DFT results

With B3PW91, we obtain for MgCdS2 [P3m1] (+2% biaxial strain in the (10-10) plane) a calculated smallest direct gap of 3.185 eV.